crystal & symmetry & case & theory & remark & result \\
\hline
3-atom Bi cluster on the hydroxylated m-HfO2 (-111) surface, with terminal and bridging OH coverages of 2.3 and 2.3 nm⁻² & - & lowest heaped or upright form & r2SCAN+rVV10 & - & shortest Bi-Bi internuclear distance in the cluster 2.92 Å; d_min(O_surf) 2.28 Å; net atomic charge summed over the cluster, Bader method 0.13 e; Σm_Hirshfeld over the cluster atoms (spin only) 0.8 μ_B; energy to detach the cluster from the support with its shape held frozen (positive if bound) 1.31 eV \\
individual Ge adatom on the Ru(0001) slab with all fcc sites occupied by H atoms & - & - & r2SCAN+rVV10 & this method missed its lab check on barriers & minimum activation energy for surface diffusion by hopping 0.887 eV \\
tetragonal TiAl3 & I4/mmm, #139 & interstitial I atom, most stable site, I takes a site of Al and pushes that atom out, I next to 4 Ti and 8 Al, host Al displaced off the lattice sites, I taken from I2 gas & PBEsol on rescaled r2SCAN geometries & not checked against measurements; the lowest interstitial has a host atom off its site, which may take a high barrier to reach; a lower, broken-up form of the interstitial isn't counted & solution energy E_sol excluding zero-point energy 4.53 eV; dissolution energy with r2SCAN zero-point correction 4.55 eV \\
HfZrO4 & Cmmm & Co on Hf's site & DD-RSH-CAM & less sure for a partly filled d or f shell; this method missed its lab check & (-1/-2) thermodynamic transition level above the valence band edge 2.55 eV; (-1/-2) thermodynamic transition level below the conduction band edge 3.97 eV \\
Al2O3 on In3GaZn2O8 (both amorphous) & - & Al atom (bonded to 4 O at 1.72 to 1.87 Å; 2.0 Å from the defect's centre; 0.8 Å into the amorphous Al2O3 from the interface) at an O vacancy (charge +2; 0.6 Å into the amorphous In3GaZn2O8 from the interface) in a stack & PBEsol ΔSCF on HSE06 geometries & atoms' shifts narrowly missed their lab check; one small model of the interface; includes a wider rearrangement of the stack; atoms move off their sites; the frozen core made Al's shifts 12% off in test molecules & Al 2p core-level shift relative to the same atom in the defect-free structure 1.26 eV; initial-state part of the defect-induced Al 2p BE shift (same atom, with vs. without the defect) 1.23 eV; final-state contribution to the Al 2p core-level shift relative to the same atom without the defect 0.03 eV \\
Ge interstitial defect in hydrogenated amorphous silicon nitride with excess Si (SiN:H, 13 at.% H) & - & charge +1, Fermi level at mid-gap, mean over cells' lowest sites & DD-PBE0 on r2SCAN geometries & not checked against measurements; the glass is a bond-switching model; an electronic state is unsure & formation energy with μ_Ge set to the energy of an isolated Ge atom -1.30 eV \\
(10-14) facet of MnCl2 & - & reaction Mn(PF3)* + PF3(g) → Mn(PF3)2* at a top Mn atom (originally bonded to 5 Cl), 1.58 nm² cell & HSE06-D3(BJ)//r2SCAN+rVV10 & not checked against measurements; a state may be metastable & ligand-uptake reaction energy 0.39 eV \\
interstitial O in non-crystalline Ga-Zn oxide of metal ratio Ga:Zn = 5:1 & - & mean over 7 sites with 2 Ga + 1 Zn around the defect's anion, Fermi level at the conduction band minimum, against ½O2 & HSE06 & a learned potential made the glass; not checked against measurements, and a related check on crystals missed & formation energy at charge -2 -2.19 eV \\
Cl interstitial in amorphous In-Ga-Zn-O (In:Ga:Zn = 1:1:4) & - & charge -1, as a chloride ion, with Cl bonded to Zn at 2.43 Å, In at 2.57 Å, Zn at 2.77 Å & r²SCAN & a learned potential made the glass & highest harmonic frequency from a partial Hessian of the defect atoms only 243 cm-1; net charge on that Cl (Bader partitioning) -0.68 e \\
aqueous conversion of [Cr(C2H7NO)(C2H8NO)(OH)(H2O)2]³⁺ (octahedral, quartet, ligand bound by 2 alcohol OH and 1 amine N, protonated at amine N and coordinated alcohol O ×2) to [Cr(C2H7NO)(C2H8NO)(OH)(H2O)3]³⁺ (octahedral, quartet, ligand bound by 1 alcohol OH and 1 amine N, protonated at alcohol O, amine N and coordinated alcohol O) & - & balanced by liquid water; ligand, in any protonation state: ethanolamine & LC-ωPBE-D3(BJ)/SMD//B3LYP-D4 with no outer waters & not checked against measurements & change in standard Gibbs free energy at 25 °C 14.9 kJ/mol \\
gaseous In2(mmp)2(Me)4 in the saturated vapor over solid In2(mmp)2(Me)4 & - & molecular crystal, space group P21/c, 2 formula units per primitive cell & rev-vdW-DF2 & this method missed its lab check on differences between like compounds; melting and decomposition are ignored; this method overstates metal-organics' vapor pressures, on average over tenfold; this functional's sublimation energies depend on the pseudopotentials & mole fraction at the temperature giving a vapor pressure of 1 Torr 1 \\
hexagonal Co & P63/mmc, #194 & decohesion at a (0001) layer of iridium atoms substituting for cobalt, 4.78 Ir per nm² or 1 per 4 primitive cells of the plane, neutral cell, cut between atomic planes 1.98 Å apart & GGA-PBEsol & - & unrelaxed separation energy at an opening displacement of 0.25 Å 0.431 J/m²; unrelaxed separation energy at an opening displacement of 0.45 Å 1.099 J/m²; unrelaxed separation energy at an opening displacement of 0.52 Å 1.353 J/m²; unrelaxed separation energy at an opening displacement of 0.65 Å 1.818 J/m²; unrelaxed separation energy at an opening displacement of 0.9 Å 2.639 J/m²; unrelaxed separation energy at an opening displacement of 1.4 Å 3.812 J/m² \\